* Cp adsorbed on Ni/Si-terminated NiSi(111): rev-vdW-DF2 adsorbate net charge from Bader charge analysis -1.73 e, work function shift on adsorption at 1 adsorbate per 1.16 nm² -0.65 eV, upper end of the adsorbate's harmonic vibrational spectrum 3117 1/cm
* a free-standing (111) film of 5 cation layers cut from polar orthorhombic (Pca21) ZrO2, polar axis c, with 4 × (O added as a peroxide) on each face per 46 Å² cell: r²SCAN+rVV10 (remark: not checked against measurements) polar displacement at the film center normalized to the bulk value (along the bulk polar direction) 67 %, magnitude of the in-plane relative cation–anion displacement in the middle of the slab 0.196 Å, surface-normal component of the polar displacement at mid-thickness (cations vs. anions, toward the positive face) 0.058 Å
* O vacancy near the amorphous HfO2/amorphous InGa3Zn2O8 interface, d = 5.5 Å from interface 2 into a-HfO2, local coordination 4 × Hf: HSE06 (remark: one site in one model; a nearby site is lower; a lower state of another sort isn't counted; a lower structure may be missing; this method missed its lab check) effective correlation energy U (negative for negative-U behavior), charge state +1 0.57 eV
* otherwise H-terminated Ge(001)-(2×1), reaction SiH2Cl* + H* → SiH2* + HCl(g) (elimination from an adsorbed fragment; the group's Cl leaves with the other site's H) at neighbouring atoms of two dimers in one row (Ge-SiH2Cl and Ge-H), surface supercell of 2.56 nm²: r²SCAN+rVV10 (remark: not checked against measurements; the path's product lies well above the lowest) ΔE‡_rev (adsorbed products) 0.05 eV, energetic span of the reaction path, desorption included (largest rise from any state to a later one) 3.01 eV
* hexagonal Ni2SrGe (P6_3/mmc, #194): HSE06 (remark: not checked against measurements) areal ballistic conductance for transport normal to the (0001) plane 0.211 ×10¹⁵ S/m², areal ballistic conductance for transport normal to the (10-10) plane 0.873 ×10¹⁵ S/m², areal ballistic conductance for transport normal to the (11-20) plane 0.861 ×10¹⁵ S/m², areal ballistic conductance for transport normal to the (10-11) plane 0.830 ×10¹⁵ S/m², orientation-averaged ballistic conductance per unit area 0.698 ×10¹⁵ S/m²
* wurtzite AlN (P63mc), interstitial H, charge 0, spin 1/2, about C3v symmetry, nucleus: Al with 4 N at 1.88 to 1.90 Å, 3.96 Å from the atom with the most spin, mean of 3 alike: HSE06 (remark: this charge is never the stable one; the isotropic part lacks core polarization) smallest-magnitude principal component of A(²⁷Al) 24.9 MHz, ²⁷Al principal hyperfine constant Aii (middle in magnitude) 25.0 MHz, principal ²⁷Al hyperfine coupling of largest magnitude 33.1 MHz
* otherwise H-terminated Si(001)-(2×1), reaction F* + H* → HF(g) (recombinative desorption) at neighbouring atoms of two dimers in one row (Ge-F and Ge-H), surface supercell of 2.36 nm²: r²SCAN+rVV10 (remark: this method missed its lab check on barriers; a state with two lone dangling bonds may have a lower, spin-polarized form) activation energy 1.87 eV, ΔE‡_rev (adsorbed products) 0.13 eV, energetic span of the reaction path, desorption included (largest rise from any state to a later one) 2.06 eV
* CuAu-I ordered GaInAs2, vacancy on the gallium sublattice complexed with a vacancy on the arsenic sublattice (VGa–VAs), alternating In and Ga (001) planes (real alloy largely random), charge state -2: r2SCAN (remark: the vacancy's electrons may be shared out unevenly) q_Bader(In) averaged over 2 atoms 2.8 Å from the defect center 0.52 e, q_Bader(As) averaged over 2 atoms 2.8 Å from the defect center -0.56 e, Bader effective charge of an individual As atom at a distance of 3.0 Å from the defect center -0.57 e, Bader effective charge of an individual Ga atom at a distance of 3.7 Å from the defect center 0.60 e, q_Bader(As) averaged over 2 atoms 4.1 Å from the defect center -0.67 e, q_Bader(Ga) averaged over 2 atoms 4.2 Å from the defect center 0.63 e
* H2O/Cl⁻ ligand exchange in water ([CrCl5(H2O)]²⁻ → [CrCl6]³⁻): ωB97M-V/SMD//B3LYP-D4 with 12 explicit outer waters (remark: this method missed its lab check; the method's mean absolute error on like measurements is 1.8 log units) log stability constant (log₁₀ K) at 25 °C -7.0, standard reaction Gibbs energy at 25 °C 39.9 kJ mol⁻¹
* O vacancy close to the o-Hf0.5Zr0.5O2(100)/a-SiO2 heterointerface, 5.0 Å into the amorphous SiO2 from interface 1, total charge +1, reaction: Si-H-Si → Si-Si + H on a nearby anion: HISS + transition-state theory with a kT/h prefactor (remark: one path at one site in one model; the end differs between HSE06 and r2SCAN; not checked against measurements) log10(k_reverse [s⁻¹]) at 125 °C, incl. ZPE 6.9, log10(k_reverse [s⁻¹]) at 400 °C, incl. ZPE 9.6
* the gas-phase ion-pair formation e⁻ + AsCl2(OEt) → AsCl2⁻ + OEt⁺ (rearranged) + e⁻: r²SCAN-D4//ωB97X-D3(BJ) (remark: not checked against measurements; a ground state's spin is unsure) minimum energy thermochemically required for the reaction at 0 K 7.80 eV
* gaseous AlH(NEtMe), name: (ethylmethylamido)hydridoaluminium: ωB97M-V//ωB97X-D3(BJ) (remark: not checked against measurements) IP_vert 7.20 eV, IE_ad 6.07 eV, EA_v 0.66 eV, EA_ad 1.16 eV, E(neutral) − E(anion) at the anion's equilibrium geometry 1.41 eV
* reaction Ru(cymene)(chd)(g) → Ru(s) + cyclo[C(C(CH2)(CH3))CHCHC(CH3)CHCH](g) + C6H6(g) + 2 H2(g), chd: 1,3-cyclohexadiene, cymene: p-cymene: r²SCAN+rVV10//rev-vdW-DF2 (remark: this method missed its lab check, putting depositions too far uphill) ΔE_elec of reaction 0.73 eV, Gibbs free energy change at 200 °C for gaseous reactants and products each at 1 bar -1.86 eV, Gibbs free energy change at 300 °C for gaseous reactants and products each at 1 bar -2.31 eV, Gibbs free energy change at 400 °C for gaseous reactants and products each at 1 bar -2.75 eV
* SiO2 on Si(001), Si dangling bond (backed by three Si, a model of the Pb1 centre) near the interface, 0.6 Å into the Si from interface 2, total charge +1, reaction: Si-H → bare Si + H in a nearby bond: HISS (remark: one path at one site in one model; the same calculation in HSE06 missed its lab check) activation energy for the reverse reaction, Ea,r 0.82 eV
* rearranged form of bare monoclinic HfO2(001), after adsorbing 8.5 HBr per nm², reaction HBr(g) → HBr(surface, split or whole), 1.05 nm² cell: HSE06//r²SCAN+rVV10 (remark: not checked against measurements; a rebuilt layer, which a real surface needn't reach) average reaction energy from zero to this coverage -1.12 eV, avg. reaction energy, initial coverage 5.7 nm⁻², final coverage as stated -0.44 eV
* tetragonal Pt5MgP (P4/mmm, #123), relaxed using the r2SCAN functional: r²SCAN + spin-orbit coupling + Boltzmann transport with a constant mean free path (remark: the same calculation in r2SCAN missed its lab check) 295 K Hall concentration (unsigned, from the mean Hall coefficient) 1.34 ×10²² cm⁻³, carrier Hall mobility normalised to a mean free path of 1 nm at 295 K 2.82 cm²/Vs
* interstitial Ru in amorphous MoN, largest interstitial voids as initial sites, relaxed, arithmetic mean over sites: r2SCAN (remark: a learned potential made the glass) q_Bader(Ru) at the lowest-barrier saddle point 0.39 e, volume assigned to ruthenium by Bader partitioning at the transition state of the lowest-activation-energy hop 15.3 Å3, m_Ru at the transition state (TS) of the lowest-barrier hop 0.0 μ_B, closest-atom distance from Ru at the transition state of the lowest-barrier diffusion hop 1.99 Å
* aqueous oxidation of the Si-H bond of Si(OSiH3)(SiH3)2-H (a cluster model of silicon's native oxide) by peracetic acid, microsolvated by 3 additional H2O, c(etchant) = 1 mol/L, oxidation in multiple steps: ωB97M-V/SMD//B3LYP-D4 (remark: this method missed its lab check) reactant complex (RC) electronic energy relative to infinitely separated reactants -35.5 kJ mol⁻¹, electronic energy of the first transition structure (Si–O formation accompanied by 2 H transfers) measured from the reactants at infinite separation 10.6 kJ mol⁻¹, adduct-intermediate electronic energy measured from the reactants at infinite separation 3.3 kJ mol⁻¹, electronic energy of the second transition state relative to the separated reactants (H-O forms, Si-H breaks, O-O breaks and H transfer) 45.9 kJ/mol, ΔE_elec of the product complex vs. separated reactants -488.4 kJ mol⁻¹
* hydrogen interstitial in melt-quenched amorphous InGaZnO4 (3 K/ps), number of atoms: 168, sample index: 8: HISS (remark: a learned potential made the glass; not checked against measurements) (+1/-1) transition level below the conduction band minimum (most stable site for each charge state, hydride only for charge -1) -0.43 eV, CTL (+1/-1) depth from the CBM, most stable site at each charge -0.43 eV
* second transition state in the aqueous cleavage of the Ge-Ge bond of Ge(GeH3)(OH)2-GeH3 (a cluster model of germanium) by two HF, 3 further explicit waters, etchant at 1 mol/L, its parts already together, associative path; at this point: Ge-Ge breaks and 3 H transfers: B3LYP-D4/C-PCM Ge-Ge bond distance (bond to the leaving group) 3.178 Å, imaginary frequency magnitude 84 1/cm
* amorphous Si3N4 with 4.3 NH2 and 4.3 NH per nm², hexamethyldisilazane adsorbed, 1.16 nm² cell: ωB97M-V//r²SCAN+rVV10 (remark: not checked against measurements; one patch of a glass that a learned potential made; the slab has a lower form) energy of molecular adsorption, with negative values meaning bound -0.90 eV
* Ne–Pd pair (neutral atoms, isolated), lowest state found, φ defined by V(r) = (Z_1Z_2e²/4πε_0r)φ(r): scalar-relativistic r²SCAN (remark: not checked against measurements) interatomic screening function at 0.5 Å separation 0.0686, interatomic screening function at 0.6 Å separation 0.0455, interatomic screening function at 0.7 Å separation 0.0311, interatomic screening function at 0.8 Å separation 0.0218, interatomic screening function at 0.9 Å separation 0.0155, interatomic screening function at 1 Å separation 0.0109
* Ta(NH)I* + H* → Ta(NH)* + HI* on the N-terminated ε-TaN(10-11) surface: harmonic transition-state theory on RPBE//rev-vdW-DF2 (remark: only an estimate, as no saddle converged) log10 of the site-normalized forward rate constant in s⁻¹ at unit coverages, 200 °C -16.3, log10 of the site-normalized forward rate constant in s⁻¹ at unit coverages, 300 °C -11.0, log10 of the site-normalized forward rate constant in s⁻¹ at unit coverages, 400 °C -7.2
* trigonal Ta2C (P-3m1, #164), ruthenium diffusing by the vacancy mechanism, substituting for Ta, as a complex with a vacant Ta site: RPBE on r²SCAN geometries (remark: not checked against measurements; a structure wasn't relaxed in its final electronic state) solute–vacancy binding enthalpy at 0 K (positive when the pair is bound) 0.42 eV